DFT results

electron-attachment-induced cleavage of vapor-phase HOCH₂CH₂OH into neutral HOCHCH₂OH and the atomic hydrogen anion, parent molecule: ethylene glycol; ωB97M-V//ωB97X-D3(BJ) (remark: not checked against measurements); 0 K thermochemical limit for the reaction: 3.20 eV
GaAs (gallium arsenide), antimony incorporated on the gallium sublattice (Sb_Ga), 1 × 10²⁰ cm⁻³ defects in the +1 charge state, 1 unpaired electron each, excluding scattering by free carriers; r²SCAN + T-matrix and Boltzmann transport (remark: this method missed its lab check on dopants that give free carriers; the defect's scattering is probably a little low; leaves out scattering by the defect's spin or reorientation); κ_lat(200 K): 26.5 W/m-K; κ_lat(400 K): 15.8 W/m-K; κ_lat(600 K): 11.3 W/m-K
bare β-Si3N4(0001), N atom (bonded to 2 C and Hf) of intact adsorbed Hf(NMe2)4, coverage 0.67 per nm²; r²SCAN+rVV10 (remark: the surface is metastable, as it has a lower form; partly dissociated, with a bond stretched by over 18%); N-C bond distance: 1.45 Å; N-Hf bond distance: 2.11 Å; height h above the top non-H atom of the adsorbate-free slab: 3.2 Å
amorphous InGaZnO4 of low density (4.75 g/cm³), Ga atom (neighbours O at 1.81, 1.84 and 1.87 Å; H at 1.63 Å; nearest metal Zn at 3.03 Å; 1.63 Å from the defect) at an O vacancy holding one H (charge +1; as H on metal; the missing O was bonded to 2 In and 1 Ga; nearest metals Ga at 1.8 Å, In at 2.3 Å, In at 2.7 Å, Zn at 3.2 Å and In at 3.5 Å); DFT-r2SCAN (remark: not checked against measurements; a learned potential made the glass; without the cell's charged background, about 0.2 eV higher per unit of positive charge; with the core hole its sign may differ); initial-state Ga 1s binding energy relative to the average for gallium in the defect-free film: 0.60 eV; initial-state chemical shift of the Ga 1s XPS binding energy from the same atom's defect-free value: 0.60 eV
α-diniobium carbide (space group Pnma); optB88-vdW//rev-vdW-DF2 (remark: not checked against measurements); formation energy: -0.53 eV per atom; vs experimental value: Nb2C (β): formation enthalpy = -195 kJ/mol, or -0.67359 eV/atom (298.15 K)
RuAl (ruthenium aluminide) (space group Pm-3m), randomly distributed N interstitials, c = 2.8/100 per lattice site; r²SCAN on PBEsol geometries; electronic density of states at the Fermi energy, N(EF): 0.77 states/(eV atom)
gas-phase reaction SnI → Sn + I; a collision-limit estimate on r²SCAN-D4//PBE0-D3(BJ) (remark: not checked against measurements; spin-orbit coupling is treated only roughly); upper-limit estimate of log10(k∞ / s⁻¹) at T = 200 °C: -14.9; upper-limit estimate of log10(k∞ / s⁻¹) at T = 300 °C: -9.9; upper-limit estimate of log10(k∞ / s⁻¹) at T = 400 °C: -6.4
Si2N2O (space group Cmc21), Fe on Si's site, charge -2, spin 2, about C1 symmetry, nucleus: Si with 1 O at 1.65 Å and 3 N at 1.65 to 1.75 Å, 3.06 Å from the atom with the most spin; DD-PBE0 on HSE06 geometries (remark: the isotropic part lacks core polarization); ²⁹Si isotropic hyperfine coupling constant: -2.08 MHz; A_dip(²⁹Si) (A∥ = A_iso + 2A_dip): -0.54 MHz
B-tantalum pentoxide, interstitial potassium atom (Kᵢ); DFT-HSE06 (remark: a lower state may be missing; a less sure level; may be too deep; the carriers may be the host's own; the host's gap is unsure; this method missed its lab check); (+/0) defect level above the top of the valence band: 4.58 eV; (+/0) defect level below the bottom of the conduction band: 0.18 eV
TaAs (tantalum arsenide) (space group I4₁md), freestanding 1.76-nm-thick (001)-oriented thin film, 12-atomic-layer slab, asymmetrically terminated, topmost layer Ta; RPBE on rescaled r²SCAN geometries (remark: not checked against measurements); E − E_bulk per atom at 0 K: 0.241 eV per atom; excess energy normalized by the nominal surface area at 0 K: 1.91 J m⁻²
O at the Ru(0001)/TiN(111) coincidence interface with N-terminated TiN, 1 solute per 1.01 nm², 16:13 surface unit cell match, twist angle 13.9°, TiN strain 0.3% and 0.3%; DFT-r2SCAN (remark: not checked against measurements; an idealized interface, with no sites tried inside the TiN); energy change on moving the solute from an interstitial site in bulk Ru to the most stable segregation site: -2.00 eV
amorphous SiO2 with 4.1 OH per nm², reaction O-H* + Hf(NMe2)4 → O-Hf(NMe2)3* + HNMe2 (Hf(NMe2)4 = tetrakis(dimethylamido)hafnium) at a full inhibitor layer of trimethoxy(phenyl)silane (bound by SiPh(OMe)3 + H* → SiC8H11O2* + CH4O; 2.1 per nm²), less one molecule per cell,, 1.45 nm² cell, gas at 10 Pa; transition-state theory on ωB97M-V//r²SCAN+rVV10 (remark: not checked against measurements; a higher saddle may lie on the way; an unconfirmed saddle; one patch of a glass that a learned potential made; the reference layer relaxed to a lower form; the slab has a lower form; with estimated vibrations); Arrhenius activation energy of the reaction from the adsorbed state at 250 °C: 0.12 eV; log10 k_fwd (k_fwd in s⁻¹, adsorbed reactant) at 250 °C: 9.6; decadic logarithm of the reverse reaction rate constant, k in s⁻¹, at 250 °C: -2.2; log10 of the reactive uptake coefficient at 250 °C: -0.2
clean Mo(110), reaction Hf(NMe2)4 → C8H23HfN4* + H* (by C-H scission; Hf(NMe2)4 = tetrakis(dimethylamido)hafnium) at a full inhibitor layer of acetic acid (bound by AcOH → C2H3O* + O* + ½ H2; 3.9 per nm²), A = 1.54 nm² per cell; r²SCAN+rVV10; dTS(C–H), reacting atoms: 1.51 Å; dTS(H–Mo), reacting atoms: 1.98 Å; dTS(C–Mo), reacting atoms: 3.17 Å
surface step SiF₂N(CH₃)₂(ads) → SiFN(CH₃)₂(ads) + F(ads) on CsCl-structured RuSi(110) with mixed Ru/Si termination; rev-vdW-DF2; silicon-fluorine distance in the activated complex (bond being broken): 2.41 Å; imaginary frequency of the transition state (magnitude, rigid slab): 29 cm^-1; net Bader charge of the adsorbate at the transition state: -0.40 e; ZPE correction to Ea,fwd: -0.06 eV
a free-standing (101) film of 7 cation layers cut from polar orthorhombic (Pca21) ZrO2, polar axis c, bare; r²SCAN+rVV10 (remark: not checked against measurements; includes the effect of the field from its faces' net charge; it may have no barrier to the lower form; only metastable); surface excess energy per unit area relative to the parent crystal, averaged over both sides: 2.128 J m⁻²; energy with respect to the bulk monoclinic (P21/c) phase: 738.3 meV per cation; relative energy (vs. this slab's lowest-energy structure found): 34 meV per cation
acidic hydrolysis of Si(OSiH₃)₃-NHSiH₃ (a SiON cluster model) at the Si-N bond by H₃O⁺ in aqueous solution, with 3 extra explicit water molecules and 1 M etchant, via an associative route other than the lowest route identified; ωB97M-V/SMD//B3LYP-D4 (remark: this method missed its lab check; ωB97M-V's Si-N barriers are far below those from measured etch rates); overall free-energy barrier ΔG‡ (25 °C, largest climb from the reactants or any earlier minimum): 53.1 kJ/mol
gas-phase reaction Ru(thd)2(CO)2 + H2 → RuH(thd)(CO)2 + Hthd, thd: 2,2,6,6-tetramethyl-3,5-heptanedionato; r²SCAN-D4//PBE0-D3(BJ) (remark: not checked against measurements; oxidative addition wasn't searched); enthalpy of activation at 298 K (one step, relative to separated reactants): 157.9 kJ/mol
the aqueous cleavage of the Si-O bond of Si(CH3)3-OSiH3 (a cluster model of a low-k organosilicate) by H2F3⁻, 3 further explicit waters, etchant at 1 mol/L, an alternative to the lowest path found, associative path; PBE0-D3(BJ)/SMD//B3LYP-D4 (remark: this method missed its lab check); overall free-energy barrier ΔG‡ (25 °C, largest climb from the reactants or any earlier minimum): 88.8 kJ/mol
surface formed when 16.9 F atoms per nm² are added to clean Si(100) with p(2×2) dimer buckling, recoil ejection of SiF3 from the surface, single trajectory, recoil energy 4.183 eV, whole SiF₃ group kicked along the outward surface normal, 1 Si–Si bond to the surface, group's Si atom 0.67 Å below the topmost atom, 1.18 nm² cell, 0 K; r²SCAN molecular dynamics; F_restoring on SiF₃ at t = 16.99 fs: 2.16 eV/Å; F_restoring on SiF₃ at t = 39.57 fs: 2.19 eV/Å; F_restoring on SiF₃ at t = 62.45 fs: 1.93 eV/Å; F_restoring on SiF₃ at t = 98.41 fs: 0.66 eV/Å
TlCu4S3 (space group P4/mmm), r2SCAN structure; HSE06 + Boltzmann transport with a constant relaxation time (remark: the same calculation in r2SCAN missed its lab check on Hall coefficients for a constant mean free path; so anisotropic that a polycrystal's value can lie far from the mean); low-field ordinary Hall constant at 295 K for a field applied along the a direction (positive if hole-like): 1.93 ×10⁻¹⁰ m³/C; ordinary Hall coefficient R0 in the low-field limit (T = 295 K, H ∥ c, negative for electrons): 5.14 ×10⁻¹⁰ m³/C; orientation-averaged normal Hall coefficient at 295 K (low field, negative for n-type conduction): 3.00 ×10⁻¹⁰ m³/C
the gas-phase reaction CoCp2 + SiH(NH2)3 → CoHCp + Si(NH2)3(cyclo[CHCHCHCHCH]), second reactant: a molecular model of a hydride on nitride; surface modeled: silicon nitride; transition-state theory with Eckart tunneling on ωB97M-V//ωB97X-D3(BJ) (remark: not checked against measurements; another of the model's groups binds in the highest saddle, which may lie too low; needs a change of spin, so may be far slower); log₁₀ k∞(100 °C) on the quartet PES (k∞ in cm³ molecule⁻¹ s⁻¹): -29.0; log₁₀ k∞(200 °C) on the quartet PES (k∞ in cm³ molecule⁻¹ s⁻¹): -26.2; log₁₀ k∞(300 °C) on the quartet PES (k∞ in cm³ molecule⁻¹ s⁻¹): -24.3; log₁₀ k∞(400 °C) on the quartet PES (k∞ in cm³ molecule⁻¹ s⁻¹): -23.0
clean Si0.25Ge0.75(001)-2×1, reaction AsH3(g) → AsH2* + H* (dissociative adsorption) at the two atoms of one dimer (bare Si and bare Si), 2.51 nm² cell; r²SCAN+rVV10 (remark: this method missed its lab check on barriers; one random arrangement of the alloy); forward reaction barrier from the adsorbed state: 0.63 eV; ETS relative to separated reactants: -0.37 eV; activation energy of the reverse reaction: 2.09 eV
clean Ag(111), ordered monolayer of the phosphonic acid C8H19O3P (R-PO(OH)2 → RPO3H* + ½ H2, R = octyl), surface density 3.97 molecules per nm², 2 in each cell; BEEF-vdW on rev-vdW-DF2 geometries (remark: not checked against measurements); average reaction energy per adsorbate (uncoated surface and gas as reference, negative = favourable): -1.23 eV; WF of the uncoated surface: 4.67 eV
an isolated pair of neutral He and In atoms, lowest electronic state found, spin-unrestricted; scalar-relativistic PBE0 (remark: unlike r2SCAN's); difference between the numbers of majority- and minority-spin electrons at 0.35 Å: 1; difference between the numbers of majority- and minority-spin electrons at 0.4 Å: 1; difference between the numbers of majority- and minority-spin electrons at 0.6 Å: 1